Simulation summary

Formula & Symmetry & System & Method & Theoretical band gap [eV] & measured \\
\hline
UMn4P2 & P42/mnm & - & HISS & 0.00 & - \\
LaSb(110) slab & P4/mmm & 17.5-Å-thick slab & MGGAC & 0.00 & bulk LaSb (NaCl type, Fm-3m): band gap 0 eV (a metal, no gap) \\
CaScB4(11-20) slab & P6/mmm & 9.5-Å-thick slab & DFT (PBEsol) & 0.00 & - \\
Pt3Cu & - & (110)-oriented slab, parent-cubic {100} orientation, thickness of about 10 Å, with replacement of the outermost platinum by nickel & HSE06 hybrid DFT & 0.00 & - \\
Au6In3Sb2(001) slab & P21/c & 9.8-Å-thick slab & DFT (PBEsol) & 0.00 & - \\
AlBN2(11-20) slab & R3m & 7.1-Å-thick slab & HSE06 hybrid DFT & 3.34 & - \\
Fe3Co2Ni3 & P4mm & - & r2SCAN meta-GGA & 0.00 & - \\
CaMg2AsSb & P3m1 & - & HSEsol & 1.53 & - \\